Calculated properties

Task: estimate the GGA-PBEsol result for Pt_Ni in PdCo2NiGe2 in P3m1 (site fraction 1/6) (remark: doubtful).
Answer: net spin moment of the cell 2.829 μB

Task: estimate the optB88-vdW result for V_Al^0 (site 1 of 2) in ScAl5N6 in P31m (36-atom simulation cell).
Answer: net spin moment of the cell 3.001 μB and largest spin moment on one atom 0.489 μB